When rhombohedral BaF6Mo(11-20) (space group #166) (3.7 Å slab) is calculated with PET-OMat-S (machine-learned potential), the specific surface energy is 0.19 J m-2.
We ran SCAN0 on a Se_S center (next to 1 Mg and 3 Zn) in monoclinic MgS2Te2Zn3 (space group #6) (1/8 substitution) and found that its calculated largest energy gap near the Fermi level is 2.499 eV and its calculated energy separation between the highest filled and lowest empty states is 2.499 eV.
When a Ru_Ti center in Heusler AlCo2Ti (space group #225) (1/8 substitution) is calculated with GGA-PBEsol, the substitution energy E_sub is 2.26 eV.
When a Mn_W center (14-fold site) in cubic TaW7 (space group #200) (Mn doping level: 1.79%) is calculated with r²SCAN, the lattice parameter a is 5.073 Å, the average distance from the dopant site to its 14 nearest neighbors is 2.928 Å and the volume change per atom is -0.434 %.
We ran r²SCAN on rhombohedral Al4As4InSb(11-20) (space group #160) (6.2 Å slab) and found that its specific surface energy is 0.74 J m-2.
When tetragonal AlLa5Zn4(101) (space group #123) (10.9 Å slab) is calculated with r²SCAN, the specific surface energy is 1.08 J m-2.
When tetragonal Ca2NSrZn (space group #123) is calculated with GGA-PBEsol, the DOS near EF (about ±0.4 eV) is 0.702 states/eV per atom.
When the (110) surface of GaSnBi (space group I4mm) (12.2 Å film) is calculated with r²SCAN, the specific surface energy is 0.28 J m-2.